Calculated properties

AlN (space group P63mc) with 1.39% Te occupancy of the N sites (6.7×10²⁰ Te atoms per cm³) (periodic array of neutral dopants, at the undoped r2SCAN lattice, site symmetry m) was studied in r²SCAN (remark: not checked against measurements), where its average distance from Te to its nearest neighbors equals 2.433 Å, its distance from Te to its closest neighboring atom equals 2.403 Å, its longest first-neighbour distance around the tellurium atom equals 2.467 Å, its off-site displacement of the tellurium atom equals 0.13 Å, its magnetic moment per impurity atom equals 1 Bohr magnetons and its average first-shell distance around the replaced atom in the undoped lattice equals 1.891 Å.